Task: estimate the r2SCAN+D3(BJ) result for MoV2S5Te (P3m1).
Answer: density of states within about 0.2 eV of the Fermi level 0.256 states/eV per atom, spin polarisation near the Fermi level -66.92 % and largest spin moment on one atom 0.926 μB

Q: What does hybrid DFT (HSE06) give for the hafnium cobalt platinum germanide Hf2CoPtGe2 (P3m1)?
A: The density of states within about 0.2 eV of the Fermi level is 0.348 states/eV per atom.

Q: What does BEEF-vdW give for PdNi2AgSn2 intermetallic (Cmmm)?
A: The density of states within about 0.2 eV of the Fermi level is 0.545 states/eV per atom.

Q: What does DFT (LDA) give for Ag3AuCu2Sn2 intermetallic (Amm2)?
A: The density of states within about 0.2 eV of the Fermi level is 0.257 states/eV per atom.

Q: What does mBEEF give for W3Rh2Pt intermetallic (P3m1)?
A: The density of states within about 0.2 eV of the Fermi level is 0.882 states/eV per atom.

Q: What does r2SCAN+D3(BJ)-ATM give for MgPd2Al intermetallic (Fm-3m)?
A: The density of states within about 0.2 eV of the Fermi level is 0.355 states/eV per atom, the mean Fermi velocity is 9.793 10⁵ m/s, the Drude plasma energy (mean over directions) is 8.259 eV and the resistivity times mean free path, ρλ (mean over directions) is 7.694 10⁻¹⁶ Ω m².

Task: estimate the DFT (r2SCAN) result for the lanthanum cobalt aluminum germanide LaCoAl4Ge2 (R-3m).
Answer: density of states within about 0.2 eV of the Fermi level 0.361 states/eV per atom

Task: estimate the DFT (LDA) result for the magnesium titanium zirconium carbide MgTiZr2C (P4/mmm).
Answer: density of states within about 0.2 eV of the Fermi level 0.664 states/eV per atom

Task: estimate the DFT-PBEsol result for RhCu5 intermetallic (P4/mmm).
Answer: density of states within about 0.2 eV of the Fermi level 0.676 states/eV per atom

Task: estimate the DFT (LDA) result for CaZnGa intermetallic (P63/mmc) (at 0.5 GPa).
Answer: density of states within about 0.2 eV of the Fermi level 0.409 states/eV per atom

Q: What does hybrid DFT (HSE06) give for the vanadium gallium germanide V4GaGe (P4/mmm) (+2% biaxial strain in the (001) plane, other dimensions held)?
A: The density of states within about 0.2 eV of the Fermi level is 0.421 states/eV per atom, the energy relative to the unstrained cell is 14.33 meV/atom and the mean in-plane stress, positive in tension is 8.139 GPa.

Q: What does DFT (r2SCAN) give for ordered TiPdIn0.5Ga0.5 (P-6m2)?
A: The density of states within about 0.2 eV of the Fermi level is 0.666 states/eV per atom, the Drude plasma energy (mean over directions) is 4.710 eV, the Drude plasma energy (in the basal plane) is 2.999 eV, the Drude plasma energy (along c) is 6.970 eV, the resistivity times mean free path, ρλ (mean over directions) is 10.64 10⁻¹⁶ Ω m² and the resistivity times mean free path, ρλ (in the basal plane) is 23.29 10⁻¹⁶ Ω m².

Task: estimate the optB88-vdW result for the yttrium iron gallium carbide YFe2Ga2C (P4/mmm) (-1.5% biaxial strain in the (001) plane).
Answer: density of states within about 0.2 eV of the Fermi level 0.589 states/eV per atom, energy relative to the unstrained cell 7.666 meV/atom and mean in-plane stress, positive in tension -6.079 GPa

Q: What does DFT (LDA) give for ZrVRu2 (P4/mmm)?
A: The density of states within about 0.2 eV of the Fermi level is 1.257 states/eV per atom and the mean Fermi velocity is 2.162 10⁵ m/s.

Task: estimate the WC result for ErCu4In intermetallic (F-43m) (remark: doubtful: differences from other cells or methods may come from unequal k-meshes, smearings or other settings).
Answer: density of states within about 0.2 eV of the Fermi level 3.132 states/eV per atom and spin polarisation near the Fermi level -89.06 %

Task: estimate the BLYP result for ScCdGa (P-6m2) (on the lattice of ScAgGa).
Answer: density of states within about 0.2 eV of the Fermi level 0.696 states/eV per atom and mean Fermi velocity 4.384 10⁵ m/s

Q: What does DFT-PBEsol give for Mg3Ru (P63/mmc)?
A: The density of states within about 0.2 eV of the Fermi level is 0.596 states/eV per atom, the shear modulus (Hill average) is 33.64 GPa, the Young's modulus (Hill average) is 88.03 GPa, the elastic constant C11 is 110.8 GPa, the elastic constant C12 is 63.73 GPa and the elastic constant C13 is 44.71 GPa.

Q: What does HSE12 give for Ti3Rh intermetallic (Pm-3m)?
A: The density of states within about 0.2 eV of the Fermi level is 0.694 states/eV per atom and the mean Fermi velocity is 4.084 10⁵ m/s.

Task: estimate the hybrid DFT (HSE06) result for HfTiSi (Ima2).
Answer: density of states within about 0.2 eV of the Fermi level 0.311 states/eV per atom

Task: estimate the vdW-DF2 result for the strontium lanthanum silver phosphide SrLaAg2P2 (P-3m1).
Answer: density of states within about 0.2 eV of the Fermi level 0.373 states/eV per atom

Task: estimate the hybrid DFT (HSE06) result for InK5O2S (P4/mmm).
Answer: density of states within about 0.2 eV of the Fermi level 0.190 states/eV per atom, shear modulus (Hill average) 12.82 GPa, Young's modulus (Hill average) 31.69 GPa, elastic constant C11 37.79 GPa, elastic constant C12 5.51 GPa and elastic constant C13 12.35 GPa

Task: estimate the hybrid DFT (HSE06) result for nickel monosilicide (P63/mmc).
Answer: density of states within about 0.2 eV of the Fermi level 0.330 states/eV per atom and mean Fermi velocity 9.497 10⁵ m/s

Q: What does hybrid DFT (HSE06) give for Rh3Ag2Sb (P-3m1)?
A: The density of states within about 0.2 eV of the Fermi level is 0.541 states/eV per atom.

Task: estimate the DFT (LDA) result for Zr3PtNi2Zn3 intermetallic (P-62m).
Answer: density of states within about 0.2 eV of the Fermi level 0.699 states/eV per atom